Computed values

Within r2SCAN, the recoil ejection of O from the surface of bare monoclinic HfO2(-111) (kick along the outward normal to the O atom, which has 2 O-Hf bonds to the surface and is outermost, 1.31 nm² cell at 0 K) is found to have a mean length of its O-Hf bonds to the surface (before the kick) of 1.96 Å, a Bader partial charge on the recoil oxygen atom before it is kicked of -1.20 e and a mean partial charge from Bader analysis on the hafnium attached to it before momentum transfer of 2.60 e.